{"compound": "ordered Cs₀.₅Rb₀.₅S", "space_group": "Imm2", "system": "neutral rubidium vacancy (V_{Rb}), 32-site supercell", "method": "DFT-LDA", "calculated widest DOS gap near the Fermi level E_F [eV]": 1.434, "calculated ε(lowest unoccupied) − ε(highest occupied) [eV]": 0.000}
{"compound": "CrBO₄", "space_group": "I4̄", "system": "neutral boron self-interstitial (Bᵢ), 30-site supercell", "method": "HSE", "remark": "doubtful", "calculated widest DOS gap near the Fermi level E_F [eV]": 1.320}
{"compound": "BeH2O2", "space_group": "P212121", "system": "P substituting for O (site 2 of 2), 1 in 16", "method": "PBEsol+D3(BJ)", "remark": "doubtful", "calculated widest DOS gap near the Fermi level E_F [eV]": 2.405}
{"compound": "RbCl2", "space_group": "I4/mmm", "system": "neutral Ar interstitial, 30-atom cell", "method": "DD-RSH-CAM", "calculated widest DOS gap near the Fermi level E_F [eV]": 5.192, "calculated ε(lowest unoccupied) − ε(highest occupied) [eV]": 5.192}
{"compound": "ordered GaP₀.₇₅As₀.₂₅", "space_group": "Cc", "system": "neutral interstitial oxygen atom (Oᵢ), 32-site supercell", "method": "HSE", "calculated widest DOS gap near the Fermi level E_F [eV]": 1.854, "calculated ε(lowest unoccupied) − ε(highest occupied) [eV]": 1.854, "measured": "GaP0.75As0.25 (alloy, F-43m): band gap = 2.12 eV (300 K, indirect, single-crystal epitaxial film, optical measurement)"}
{"compound": "VBa₂PO₇", "space_group": "Cm", "method": "DD-RSH-CAM", "calculated widest DOS gap near the Fermi level E_F [eV]": 7.575, "calculated ε(lowest unoccupied) − ε(highest occupied) [eV]": 7.575}
{"compound": "ordered Mg₀.₅Cd₀.₅Se₀.₂₅Te₀.₇₅", "space_group": "Pmm2", "method": "DD-r²SCANH", "calculated widest DOS gap near the Fermi level E_F [eV]": 2.493, "calculated ε(lowest unoccupied) − ε(highest occupied) [eV]": 2.493}
{"compound": "LiInW2O8", "space_group": "C2/c", "system": "N substituting for O (site 4 of 4), 1 in 32", "method": "DD-r²SCANH", "calculated widest DOS gap near the Fermi level E_F [eV]": 3.636, "calculated ε(lowest unoccupied) − ε(highest occupied) [eV]": 3.636, "net spin magnetisation per cell [μB]": 1, "largest atomic spin magnetic moment [μB]": 0.693}
{"compound": "Al₄Sc₃YN₈", "space_group": "Cm", "method": "GGA-PBEsol", "calculated widest DOS gap near the Fermi level E_F [eV]": 0.853, "calculated ε(lowest unoccupied) − ε(highest occupied) [eV]": 0.853}
{"compound": "Tl₂AgNaF₆", "space_group": "R3", "system": "bromine at the fluorine position (Br_{F}) (2-fold site), 1 of 18 replaced", "method": "r²SCAN+D4", "calculated widest DOS gap near the Fermi level E_F [eV]": 2.114, "calculated ε(lowest unoccupied) − ε(highest occupied) [eV]": 2.114}
{"compound": "tetragonal perovskite HfSrO₃", "method": "HSE", "calculated widest DOS gap near the Fermi level E_F [eV]": 5.639, "calculated ε(lowest unoccupied) − ε(highest occupied) [eV]": 5.639, "measured": "HfSrO3 (cubic perovskite, Pm-3m): band gap = 6.1 eV"}
{"compound": "NbScSr₂O₆", "space_group": "P2₁/c", "method": "HSE", "calculated widest DOS gap near the Fermi level E_F [eV]": 4.629, "calculated ε(lowest unoccupied) − ε(highest occupied) [eV]": 4.629}
{"compound": "PtS₄F", "space_group": "P1̄", "system": "oxygen at the fluorine position (O_{F}), 1 of 4 replaced", "method": "HSE06+D3(BJ)", "remark": "doubtful: a missing or small moment may come from starting with too little spin, or none", "calculated widest DOS gap near the Fermi level E_F [eV]": 0.719, "calculated ε(lowest unoccupied) − ε(highest occupied) [eV]": 0.000, "net spin magnetisation per cell [μB]": 0.000, "largest atomic spin magnetic moment [μB]": 0.000}
{"compound": "AlKS₂", "space_group": "C2", "method": "GGA-PBEsol", "calculated widest DOS gap near the Fermi level E_F [eV]": 3.321, "calculated ε(lowest unoccupied) − ε(highest occupied) [eV]": 3.321}
{"compound": "Hg₂CdSeTe₂", "space_group": "I4̄m2", "system": "aluminum at the cadmium position (Al_{Cd}), 1 of 5 replaced", "method": "HSE", "calculated widest DOS gap near the Fermi level E_F [eV]": 0.306, "calculated ε(lowest unoccupied) − ε(highest occupied) [eV]": 0.000}
{"compound": "Zn₂CdSe₃", "space_group": "I4̄m2", "system": "silver at the cadmium position (Ag_{Cd}), 1 of 5 replaced", "method": "HSE", "calculated widest DOS gap near the Fermi level E_F [eV]": 1.746, "calculated ε(lowest unoccupied) − ε(highest occupied) [eV]": 0.000}
{"compound": "TeP₂O₆F₂", "space_group": "P3̄", "system": "neutral oxygen self-interstitial (Oᵢ), 33-site supercell", "method": "HSE06+D3(BJ)", "calculated widest DOS gap near the Fermi level E_F [eV]": 5.127, "calculated ε(lowest unoccupied) − ε(highest occupied) [eV]": 5.127}
{"compound": "MnSe", "space_group": "P4/nmm", "system": "bismuth at the selenium position (Bi_{Se}), 1 of 16 replaced", "method": "r²SCAN", "calculated widest DOS gap near the Fermi level E_F [eV]": 0.826, "calculated ε(lowest unoccupied) − ε(highest occupied) [eV]": 0.000, "measured": "undoped MnSe (NaCl type, Fm-3m): band gap = 2.5 eV"}
{"compound": "Ca2HgI4", "space_group": "R-3m", "system": "neutral Hg vacancy, 28-atom cell", "method": "evGW0@r²SCAN", "calculated widest DOS gap near the Fermi level E_F [eV]": 5.690, "calculated ε(lowest unoccupied) − ε(highest occupied) [eV]": 5.690}
{"compound": "Al₇As₆Sb", "space_group": "Cm", "method": "r²SCAN", "calculated widest DOS gap near the Fermi level E_F [eV]": 1.398, "calculated ε(lowest unoccupied) − ε(highest occupied) [eV]": 1.398}
{"compound": "GeS2", "space_group": "P42/nmc", "system": "Cu substituting for Ge, 1 in 8", "method": "DD-RSH-CAM", "remark": "doubtful: the run may have ended in a false, metastable or unconverged electronic or spin state", "calculated widest DOS gap near the Fermi level E_F [eV]": 1.657, "net spin magnetisation per cell [μB]": 0.500, "largest atomic spin magnetic moment [μB]": 0.167, "measured": "undoped GeS2 (amorphous): optical gap = 3.2 eV (298 K, approximate)"}
{"compound": "ordered Mg₀.₂₅Cd₀.₅Hg₀.₂₅Te", "space_group": "Pm", "method": "PBEsol+D3(BJ)", "calculated widest DOS gap near the Fermi level E_F [eV]": 0.473, "calculated ε(lowest unoccupied) − ε(highest occupied) [eV]": 0.473}
{"compound": "2H-BaNiO3", "space_group": "P63/mmc", "system": "Ga substituting for Ni, 1 in 6", "method": "HSE", "remark": "doubtful: a missing or small moment may come from starting with too little spin, or none", "calculated widest DOS gap near the Fermi level E_F [eV]": 3.163}
{"compound": "ordered Rb₀.₅Li₀.₅Br", "space_group": "Immm", "system": "neutral lithium vacancy (V_{Li}), 40-site supercell", "method": "RS-DDH", "calculated widest DOS gap near the Fermi level E_F [eV]": 3.987, "calculated ε(lowest unoccupied) − ε(highest occupied) [eV]": 3.140, "net spin magnetisation per cell [μB]": 1, "largest atomic spin magnetic moment [μB]": 0.364}